| crystal | case | functional | remark | shift in adsorption energy vs. the clean surface (positive if weaker) [eV] |
|---|---|---|---|---|
| SiH3SiH2SiH2 adsorbed on Si-terminated tetragonal MoSi2(112) precovered with 1.8 C6H6 per nm² | 1.65 nm² cell | optB88-vdW//rev-vdW-DF2 | the same calculation in rev-vdW-DF2 missed its lab check on clean surfaces; an adsorbed state may be short-lived; the clean surface's cell may differ in width | 0.13 |